Formula	Symmetry	Case	Method	Remark	Result
tetragonal NiUSb2	No. 129	-	BEEF-vdW	not the ground state	DOS within ~0.2 eV of EF 1.296 states/eV per atom; spin polarization near EF 58.16 %; max. atomic spin moment ms 2.194 μB
Lu4CSeS	Imma	-	PET-MAD-S 1.6 (machine-learned potential)	-	bulk modulus B0 86 GPa
rhombohedral MoNbS4	No. 160	-	r²SCAN+D3(BJ)	-	mean atomic volume 18.4 Å^3/atom
tetragonal Bi2NiSc	No. 129	external pressure of 1.5 GPa	r²SCAN	-	lattice parameter a 4.433 Å; c 8.909 Å; density 9.893 g cm⁻³; mean distance to the closest neighbouring atom 2.834 Å; minimum first-shell distance around Ni 2.620 Å; longest center-to-vertex distance in the Ni coordination polyhedron 3.135 Å
Hf2TiMoO8	C2/m	-	r²SCAN	-	avg. NN distance at the Mo site (6 neighbors) 2.039 Å
orthorhombic Ni2PtCo2Fe3	No. 69	-	HSE06	doubtful: the cell isn't fully relaxed	calculated bandgap 0.00 eV
hexagonal IrZrSi	No. 189	-	HSE06	doubtful: it includes the strain energy of another functional's geometry	enthalpy of formation -1.26 eV per atom
trigonal AlIn2P2As	No. 156	(0001) biaxial strain, ε = +1.6%	HSE06	-	calculated bandgap 1.34 eV
FeNi6Cu	P4/mmm	-	HSE06	-	net magnetization 1.02 μ_B/atom
monoclinic HgAg2SiS3Te	No. 8	(010) biaxial strain, ε = -1%	GGA-PBEsol	-	mean atomic volume 23.3 Å^3/atom
monoclinic Mo3Ti4	No. 8	(010) biaxial strain, ε = -1%	HSE06	-	DOS within ~0.2 eV of EF 0.744 states/eV per atom; energy difference ΔE with respect to the unstrained lattice 3.131 meV per atom; mean in-plane stress σ∥ (positive = tensile) -3.149 GPa
NbMoRuCo	F-43m	-1.2% uniaxial strain along [111]	r²SCAN	-	DOS within ~0.2 eV of EF 0.881 states/eV per atom; mean Fermi speed 3.262 10⁵ m/s; spin polarization near EF 3.39 %; max. atomic spin moment ms 1.941 μB
VRhPtPd	P4mm	-	r²SCAN	-	mean atomic volume 14.2 Å^3/atom
NiAgRu6	P2/m	-	GGA-PBEsol	-	enthalpy of formation 0.23 eV per atom
orthorhombic Ni2TiB4	No. 71	-	MACE-MPA-0 (machine-learned potential)	-	Hill shear modulus 136.3 GPa; polycrystalline Young's modulus (Hill) 343.6 GPa; VRH Poisson's ratio 0.260; polycrystalline longitudinal sound velocity 8.353 km/s; isotropic aggregate VS 4.754 km/s; θD from the mean sound velocity 780.2 K
Ga2B3N5	Cm	+0.75% biaxial strain in the (010) plane	HSE06	-	lattice parameter a 9.225 Å; b 2.758 Å; c 6.976 Å; density 5.111 g cm⁻³; mean distance to the closest neighbouring atom 1.642 Å; minimum first-shell distance around N 1.549 Å